First-principles data

According to LAK ΔSCF on r2SCAN geometries, a Ga atom (neighbours O at 1.83, 1.84 and 1.85 Å; H at 1.52 Å; nearest metal Ga at 2.97 Å; 1.52 Å from the defect) at an O vacancy holding one H (charge -1; as H on metal; the missing O was bonded to 1 In, 2 Ga and 1 Zn; nearest metals Zn at 1.6 Å, In at 2.0 Å, Ga at 2.3 Å, In at 3.2 Å and Ga at 3.4 Å) in low-density a-InGaZnO$_4$ (ρ = 5.24 g/cm³) (remark: not checked against measurements; a learned potential made the glass; it may ionize in a larger cell; metals trap two of the electrons, and in HSE06 such forms are almost never as stable as charge +1; without the cell's charged background, about 0.2 eV higher per unit of positive charge) has a ΔBE(Ga 2p) relative to the Ga mean in the defect-free film of -0.51 eV.